Computed values

formula	case	method	remark	log10 of the rate constant in s⁻¹ for reaction from the adsorbed state at 25 °C	log10 of the rate constant in s⁻¹ for reaction from the adsorbed state at 250 °C	log10 of the rate constant in s⁻¹ for reaction from the adsorbed state at 600 °C
NH2-terminated α-cristobalite SiO2(101) at 4.9 NH2 nm⁻²	etch step (*O)3Si(NH2) + HF(g) + HF(g) → (*O)3SiF + HF(g) + NH3(g) (HF replacing NH2, with a second HF as the proton's relay), 1.63 nm² surface cell	transition-state theory on HSE06-D3(BJ)//r²SCAN+rVV10	r2SCAN+rVV10 missed its lab check on barriers; the products lie above the transition state; the surface is metastable, as it has a lower form	-0.1	5.7	8.8